Calculated properties

Compound	Symmetry	Case	Theory	Result
Rb2AsF5	I4mm	same cell size and shape as Cs2AsF5	PBEsol	lowest q = 0 optical phonon frequency ν_opt (minus sign if imaginary) -25.42 cm⁻¹
AgAlSe2O8	C2/m	-	PBEsol	lowest q = 0 optical phonon frequency ν_opt (minus sign if imaginary) 37.69 cm⁻¹; mean high-frequency relative permittivity 3.529; long-wavelength refractive index n_∞ averaged over polarisation directions 1.879
MgTe	R3m	at 1.5 GPa	r²SCAN	lowest q = 0 optical phonon frequency ν_opt (minus sign if imaginary) 34.84 cm⁻¹; lattice thermal conductivity (κ_xx + κ_yy + κ_zz)/3 at 300 K 10.39 W m⁻¹ K⁻¹; phonon thermal conductivity κ_ph in the plane normal to c at 300 K 10.40 W m⁻¹ K⁻¹; lattice thermal conductivity in the c direction at 300 K 10.38 W m⁻¹ K⁻¹; average lattice thermal conductivity of the isotopically pure crystal at 300 K 10.80 W m⁻¹ K⁻¹
NbTaSnSe6	P3m1	-	r2SCAN+rVV10	lowest q = 0 optical phonon frequency ν_opt (minus sign if imaginary) 19.68 cm⁻¹
GeSbSe3	R-3	same cell size and shape as SiSbSe3	rVV10	lowest q = 0 optical phonon frequency ν_opt (minus sign if imaginary) 31.45 cm⁻¹
ScGa4AlAs6	P3m1	same cell size and shape as ScGa4AlP6	PBEsol	lowest q = 0 optical phonon frequency ν_opt (minus sign if imaginary) -39.33 cm⁻¹; mean high-frequency relative permittivity 11.56; long-wavelength refractive index n_∞ averaged over polarisation directions 3.400
Ca2FeCo3Si2P2	C2	+2.4% biaxial strain in the (001) plane, other dimensions held	PET-MAD-S 1.6 (machine-learned potential)	lowest q = 0 optical phonon frequency ν_opt (minus sign if imaginary) 157.0 cm⁻¹
Mg2Al2Se3Te2	P-3m1	-	rev-vdW-DF2	lowest q = 0 optical phonon frequency ν_opt (minus sign if imaginary) 30.09 cm⁻¹; lattice thermal conductivity (κ_xx + κ_yy + κ_zz)/3 at 300 K 3.060 W m⁻¹ K⁻¹; phonon thermal conductivity κ_ph in the plane normal to c at 300 K 4.199 W m⁻¹ K⁻¹; lattice thermal conductivity in the c direction at 300 K 0.782 W m⁻¹ K⁻¹; average lattice thermal conductivity of the isotopically pure crystal at 300 K 3.130 W m⁻¹ K⁻¹
CsKCa2P2	P4mm	-	PET-OMAD-S+D3(BJ) (machine-learned potential)	lowest q = 0 optical phonon frequency ν_opt (minus sign if imaginary) 56.29 cm⁻¹
Al4AsTe3	I4/mmm	-	LDA	lowest q = 0 optical phonon frequency ν_opt (minus sign if imaginary) -64.01 cm⁻¹
CaCu2S2	P-3m1	-	PBEsol	lowest q = 0 optical phonon frequency ν_opt (minus sign if imaginary) 77.89 cm⁻¹; lattice thermal conductivity (κ_xx + κ_yy + κ_zz)/3 at 300 K 2.001 W m⁻¹ K⁻¹; phonon thermal conductivity κ_ph in the plane normal to c at 300 K 2.161 W m⁻¹ K⁻¹; lattice thermal conductivity in the c direction at 300 K 1.680 W m⁻¹ K⁻¹; average lattice thermal conductivity of the isotopically pure crystal at 300 K 2.007 W m⁻¹ K⁻¹
Cs2GeCl2I2	I4/mmm	-	PBEsol	lowest q = 0 optical phonon frequency ν_opt (minus sign if imaginary) -113.8 cm⁻¹